First-principles data

## Ta2MoO6 in P42/mnm, (001) surface, 12.8 Å film
r2SCAN results
workfunction: 3.75 eV

## tetragonal Zr5Te4 in #87, indium substitutional on zirconium (12-fold site), 1 of 15 replaced
optPBE-vdW results
remark: doubtful: it includes the strain energy of another functional's geometry
energy of substitution: 0.86 eV

## Pt2Ni2Cu5Al in C2, (100) surface, 6.3 Å film
HISS results
theoretical bandgap: 0.00 eV

## tetragonal CoCu5Al in #107
PBEsol+DMFT results
largest screened d-shell local moment in the paramagnetic phase: 1.295 Bohr magnetons
largest instantaneous d-shell magnetic moment: 1.725 Bohr magnetons
quasiparticle mass enhancement 1/Z: 3.857

## (100)-oriented tetragonal Sr2CuGe2O7 surface in #113, 4.1 Å thin film
r²SCAN+D3(BJ) results
E_vac − E_CBM: 3.72 eV

## (001)-oriented orthorhombic MgZnS2 surface in #62, 20.6 Å thin film
PBEsol results
E_vac − E_CBM: 3.62 eV

## Y2Co3Ge in P63/mmc, (10-10) surface, 4.5 Å film
PBEsol results
N(E) within ~0.2 eV of EF: 1.333 states/eV per atom
largest atomic spin magnetic moment: 1.154 Bohr magnetons

## Ba2SrLu4O9 in R32
HSE06 results
ΔEf: -3.31 eV atom⁻¹